| Crystal | Space group | Method | Volume [Å³ per atom] |
|---|---|---|---|
| Si₂GeSn | P3m1, no. 156 | DFT-PBE | 24.9 |